evGW0@r2SCAN run on orthorhombic Al₂Se₃ (Pna2₁), -1.6% axial strain in the [100] direction finished: calculated band gap = 2.1 eV [experiment: unstrained Al2Se3 (α): band gap 3.1 eV]
LDA run on tetragonal MnRb₂CsO₄ (I-42m), under 1 GPa pressure finished: calculated band gap = 1.0 eV